Calculated properties

| Formula | Symmetry | Case | Theory | VBM depth below vacuum [eV] |
|---|---|---|---|---|
| α-UO3 | P-3m1 | (10-10) surface, 13.0 Å film | DFT-r2SCAN | 7.71 |
| rhombohedral Sc₂SiSe(112̄0) surface | No. 166 | 3.8 Å film | r2SCAN+SOC | 4.48 |